Calculated properties

PBEsol gives monoclinic MgAgInAl in Cm, no. 8 a mean Al-site bond distance (CN = 10) of 2.903 Å.